Crystal & Space group & Method & Remark & Energy relative to the composition-weighted average of FeZn$_{2}$Al$_{6}$ and FeZn$_{2}$Ga$_{6}$ in their P-62m forms [meV/atom] \\
\hline
FeZn2Al3Ga3 & P-62m & PBEsol & doubtful: the cell and its end members may not have kept one structure & -8.652 \\